First-principles data

With HSE06 on r2SCAN geometries, we obtain for an O atom (bonded to 1 In and 2 Ga at 1.79 to 2.08 Å) in low-density a-InGaZnO$_4$ (ρ = 4.75 g/cm³) (defect-free, quenched sample 7) (remark: such values missed their lab check; a learned potential made the glass) an oxygen-17 quadrupolar coupling C_Q of 4.76 MHz.